Computed values

- NbC (niobium(IV) carbide) (space group Fm-3m), N in an interstitial position, N at its preferred site, with 1 C in its coordination shell: DFT-r2SCAN shortest N-C distance 1.31 Å, distance of N from the nearest ideal C site 1.03 Å